crystal; symmetry; method; remark; heat of formation [eV/atom]
Cs2KMoBr6; Fm-3m, no. 225; DFT-PBEsol; -; -1.43
Sc2ZnAl2; P4/mbm; PET-OMat-S (machine-learned potential); -; -0.40
Ba2Au; Fd-3m, no. 227; DFT-PBEsol; -; -0.48
SrLa5Au6; Cmmm, no. 65; MACE-MPA-0 (machine-learned potential); -; -0.78
ordered CaAl1.5Ga2.5; C222, no. 21; DFT-HSE06; doubtful: it includes the strain energy of another functional's geometry; -0.36
ordered Cs0.5K0.5CdP; P-3m1, no. 164; TPSS; doubtful: it includes the strain energy of another functional's geometry; -0.33
MgBeSe2; Cm, no. 8; PET-MAD-S 1.6+D3(BJ) (machine-learned potential); -; -1.15
ScCuGa; Pnma, no. 62; TM; doubtful: it includes the strain energy of another functional's geometry; -0.54
YMo2W2Cu3O12; C2/m, no. 12; DFT-r2SCAN; -; -1.87
CaLaIrCu; Amm2, no. 38; r2SCAN+SOC; doubtful: it includes the strain energy of another functional's geometry; -0.43
K4NiPdTe4; C2/m, no. 12; PET-OMat-S (machine-learned potential); -; -0.75
ZnGeSbAs; I2_12_12_1, no. 24; DFT (LDA); doubtful: it includes the strain energy of another functional's geometry; -0.02